| Formula | Space group | Case | Theory | Remark | Result |
|---|---|---|---|---|---|
| single Pt dopant replacing a host atom 4.6 Å under the Nb(110) surface | - | - | BEEF-vdW on rescaled rev-vdW-DF2 geometries | the same calculation in rev-vdW-DF2 missed its lab check on pure metals | substitutional formation energy E_form (Pt supplied by solid platinum, Nb removed to solid niobium) -1.77 eV |
| Pca2_1 ZrO₂ (001) slab in vacuum (6 cation layers) | - | polar axis c, 1×2 cell, with 2 × (OH⁻ added on the positive face and H⁺ added on the negative face), doped with 2 N for O and 1 O vacancy per 53 Å² cell, dopants in the outermost cation layer at the polarization's positive face | LDA on r2SCAN+rVV10 geometries | not checked against measurements; includes a lasting rearrangement of the host | energy of solution of nitrogen from NH₃, releasing H₂O 2.044 eV per N |
| Si-I | - | interstitial hydrogen next to interstitial iron (Hᵢ–Feᵢ), total spin moment of 2 μB in the +1 charge state and 3 μB in the 0 charge state, with a metastable structure in the +1 charge state | r²SCAN | the spin is unsure; such values missed their lab check | Franck–Condon relaxation energy in charge state +1 after a vertical transition from charge state 0 0.06 eV; Huang–Rhys factor in charge state +1, starting from the geometry of charge state 0 2.8; effective harmonic phonon energy of the q = +1 potential energy curve in the +1/0 configuration coordinate diagram 23 meV; Franck–Condon relaxation energy in charge state 0 after a vertical transition from charge state +1 0.07 eV; Huang–Rhys factor in charge state 0, starting from the geometry of charge state +1 2.9; effective harmonic phonon energy of the q = 0 potential energy curve in the +1/0 configuration coordinate diagram 24 meV |
| reaction Ru(Me-amd)* + O* → Ru* + CH3NC(CH3)(O)NCH3* on Ru(0001) | - | Me-amd: N,N'-dimethylacetamidinate | RPBE//rev-vdW-DF2 | the saddle is only one stage's, and another may be higher; DFT didn't follow the whole path | activation energy E_a (reference: reactants adsorbed separately) 2.44 eV |
| the gas-phase dissociation PdOCl⁺ → PdO + Cl⁺ | - | - | ωB97M-V//ωB97X-D3(BJ) | not checked against measurements; spin-contaminated | ΔE of dissociation at 0 K 5.23 eV |
| Ta-substituted In₂O₃ (Ia-3, 6.25% of the In sublattice, dopant concentration 1.9×10²¹ cm⁻³) | - | charge-neutral periodic doping, site bonded to 6 oxygen atoms, cell fixed to the undoped r2SCAN lattice, dopant site symmetry 2, no spin-orbit interaction | HSE06 on r2SCAN geometries | not checked against measurements; another form is close in energy, and other methods may prefer it | calculated average energy of the dopant-induced band in the gap above E_v 0.06 eV; calculated bottom of the impurity band in the band gap, measured from the valence band maximum -0.04 eV; calculated energy above the VBM of the top of the impurity band in the bandgap 0.13 eV; electron occupancy of the impurity band in the bandgap 100 %; in-gap IB weight on Ta 0.0 %; projection of the in-gap impurity band onto the atoms adjacent to Ta 5 % |
| NiAl(110) slab, initially bare, with O surface coverage of 13.0 atoms per square nanometre | - | reaction 1/2 O2(g) → O(surface), 0.92 nm² supercell | r2SCAN+rVV10 | this method missed its lab check; a rebuilt layer, which a real surface needn't reach; r2SCAN+rVV10's magnetism here may be an artefact | average reaction energy from zero to this coverage -4.04 eV; mean energy change of the reaction on going from 8.7 nm⁻² to this coverage -4.48 eV |
| gas-phase reaction Al(tBu)3 + HF → Al(tBu)2F + isobutane | - | - | PBE0-D3(BJ) | - | size of the imaginary frequency along the reaction coordinate at the transition state 284 1/cm; TS F-H bond distance (cleaving bond) 1.006 Å; TS Al-C bond distance (cleaving bond) 2.098 Å; C-H distance of the forming bond at the TS 1.728 Å; Al-F distance of the forming bond at the TS 2.045 Å |
| indium gallium zinc oxide (InGaZnO₄) | P2/m, no. 10 | indium interstitial (Inᵢ), ordered cation sublattice, most stable configuration taken separately for each charge state | r²SCAN | not checked against measurements | relaxation volume (charge state +3, electron reservoir at the VBM) 31.8 Å^3; relaxation volume at charge +3, Fermi level at the bottom of the conduction band 41.3 Å^3; linear strain dependence of the formation energy under in-plane biaxial tension on (001), defect charge +3, Fermi level pinned at the valence band edge 191 meV/%; linear coefficient of E_f(ε) for uniaxial stress in the [100] direction, ε > 0 in tension, charge state +3, ε_F at the VBM 4 meV/% |
| reaction Hf(N(CH3)2)* → Hf* + N(CH3)2* on Si-terminated HfSi(210) (axes b < c < a) | - | - | rev-vdW-DF2 | this method missed its lab check | energy barrier for the surface reaction from the adsorbed initial state 1.55 eV |
| methylated amorphous SiO2 (a model of SiOCH), with 2.8 Si-CH3 and 1.4 OH per nm² | - | bis(dimethylamino)dimethylsilane adsorbed, 1.45 nm² cell, gas at 10 Pa | transition-state theory on HSE06-D3(BJ)//r2SCAN+rVV10 | not checked against measurements; one patch of a glass that a learned potential made; the slab may have a lower form | log10 of the equilibrium fractional coverage of the molecular (non-dissociated) precursor state at 250 °C, ignoring its reactions -5.7 |
| MoO₂Cl₂* + BH₂* → MoO₂Cl* + BH₂Cl* on Mo(111) | - | - | harmonic transition-state theory on optB88-vdW//rev-vdW-DF2 | the same calculation in rev-vdW-DF2 missed its lab check on barriers; the saddle has no imaginary mode on a rigid slab; the barrier may be too low, as DFT didn't follow the whole path; the saddle is mainly another motion than the bond's breaking | log10 k_fwd (s⁻¹ per site, unit coverages) at 200 °C -3.6; log10 k_fwd (s⁻¹ per site, unit coverages) at 300 °C -0.6; log10 k_fwd (s⁻¹ per site, unit coverages) at 400 °C 1.5; log10 of the site-normalized backward rate constant in s⁻¹ at unit coverages, 300 °C 2.6 |
| gas-phase dissociation Ge(OEt)4 → Ge(OEt)3 + OEt | - | - | PBE0-D3(BJ)//ωB97X-D3(BJ) | not checked against measurements; a structure keeps a stray imaginary mode | bond cleavage energy at 0 K 3.65 eV |
| amorphous HfO₂ surface bearing 6.7 OH groups per nm² | - | reaction O-H* + Ru(EtCp)2 → O-Ru(EtCp)* + EtCpH (Ru(EtCp)2 = bis(ethylcyclopentadienyl)ruthenium) at a full inhibitor layer of acetylacetone (enol) (bound by Hacac + OH* → C5H7O2* + H2O; 3.3 per nm²), less one molecule per cell,, 1.19 nm² slab cell, gas phase at 10 Pa | transition-state theory on optB88-vdW//r2SCAN+rVV10 | not checked against measurements; a higher saddle may lie on the way; crowded by its periodic images; from a constrained structure, not a true saddle; one patch of a glass that a learned potential made; with estimated vibrations | Arrhenius activation energy E_a with the adsorbed state as initial state, T = 250 °C 3.04 eV; log10 of the rate constant from the adsorbed state in s⁻¹ at 250 °C -16.8 |
| isolated neutral Ru–Tl atom pair | - | μ < 0 if Tl is δ−, lowest-energy electronic solution found | scalar-relativistic r2SCAN | - | electric dipole moment μ(r = 0.4 Å) 0.44 D; electric dipole moment μ(r = 0.45 Å) -1.69 D; electric dipole moment μ(r = 0.5 Å) -5.95 D; electric dipole moment μ(r = 0.6 Å) -1.30 D; electric dipole moment μ(r = 0.7 Å) -1.33 D; electric dipole moment μ(r = 0.8 Å) -1.14 D |
| clean (110) surface of tungsten | - | surface W atom (bonded to H and 10 W, and to C of the adsorbate; level with the adsorbate-free surface's top heavy atom) beside the adsorbed product of the step AlMe3 → AlMe2* + Me*, coverage 0.88 × 10¹⁴ cm⁻² | RPBE ΔSCF on r2SCAN+rVV10 geometries | its lab check passed, but had no case like this; the product may have lower forms | W 4f7/2 core-level binding energy (CLBE, Fermi-level reference, aligned to one measured peak) 31.22 eV; E_B(W 4f7/2) − E_B(substrate W 4f7/2) -0.17 eV |
| TS for the gas-phase reaction of CH₃CH₂OH with Si(CH₃)(OSiH₃)₃ to give CH₄ and Si(OSiH₃)₃(OCH₂CH₃) | - | singlet path; second reactant: a molecular model of a methyl; surface modeled: a low-k organosilicate | ωB97X-D3(BJ) | - | d(H–O) of the breaking bond 1.26 Å; order of the breaking hydrogen-oxygen bond from Mayer analysis 0.33; d(Si–C) of the breaking bond 2.15 Å; order of the breaking silicon-carbon bond from Mayer analysis 0.65; forming H–C bond length 1.33 Å; Mayer bond order between the bond-forming H and C atoms 0.48 |
| the gas-phase reaction Al(Me-amd)(CH3)2 → Al(CH3)2 + Me-amd | - | Me-amd: N,N'-dimethylacetamidinate | a collision-limit estimate on PBE0-D3(BJ) with Lindemann falloff | not checked against measurements | log10(k_max / s⁻¹) at 300 °C in 100 Pa N₂, with k_max an upper bound on the rate constant -24.0 |
| Al(C2H5)(EtCp) adsorbed on Al/Co-terminated CoAl(110) | - | - | rev-vdW-DF2 | the program warned about an electronic state | net QTAIM charge on the adsorbate -0.31 e; work function change upon adsorption at one adsorbate per 1.6 nm² -0.66 eV; largest harmonic frequency of the adsorbed species 3039 1/cm |
| CH₃C(CH)(CH₃)NH₂* → CH₃C(CH)CH₃* + NH₂* on Cu(111) | - | - | optB88-vdW//rev-vdW-DF2 | the same calculation in rev-vdW-DF2 missed its lab check | energy barrier for the surface reaction from the adsorbed initial state 1.11 eV |
| interstitial B at the Σ5 (310)[001] symmetric tilt grain boundary in fluorite CoSi2 | - | one solute atom per 0.89 nm² | RPBE | not checked against measurements; the host has moments that may be an artifact; the fracture surfaces are metastable | Rice-Wang change in work of separation per solute atom, solute left in its as-cleaved position (negative if embrittling) 0.05 eV |
| gaseous Hf(NMe2)3(OMe) | - | name: tris(dimethylamido)(methoxo)hafnium | binary-encounter-Bethe (BEB) theory on Hartree-Fock orbitals with an ωB97M-V threshold | not checked against measurements; Hartree-Fock's electronic state may differ from DFT's | Maxwell-averaged electron ionisation rate coefficient ⟨σv⟩ at T_e = 2 eV 1e-15 m³/s; Maxwell-averaged electron ionisation rate coefficient ⟨σv⟩ at T_e = 3 eV 6.8e-15 m³/s; Maxwell-averaged electron ionisation rate coefficient ⟨σv⟩ at T_e = 5 eV 4.1e-14 m³/s; Maxwell-averaged electron ionisation rate coefficient ⟨σv⟩ at T_e = 10 eV 2.1e-13 m³/s |
| rutile MgF2 | P42/mnm | interstitial Zn, with the pure elements as reservoirs | rev-vdW-DF2 with HSE06 band edges | a lower state may be missing; the guest may have taken a host atom's site; an unsure finite-size correction; not checked against measurements | defect formation energy with E_F halfway between the VBM and CBM 2.44 eV; lowest-formation-energy charge state at midgap 2 e |
| reaction Al(CH3CH(CH2)CH3)2(Me-amd)* → Al(CH3CH(CH2)CH3)(Me-amd)* + CH3CH(CH2)CH3* on Al-terminated θ-CuAl2(001) | - | Me-amd: N,N'-dimethylacetamidinate | optB88-vdW//rev-vdW-DF2 | the same calculation in rev-vdW-DF2 missed its lab check | energy barrier for the surface reaction from the adsorbed initial state 0.78 eV; apparent activation energy relative to the gas-phase reactant -1.34 eV |